| crystal | space group | theory | compression modulus [GPa] |
|---|---|---|---|
| monoclinic KGeTaO<sub>5</sub> | P2<sub>1</sub>/c | r2SCAN meta-GGA | 72 |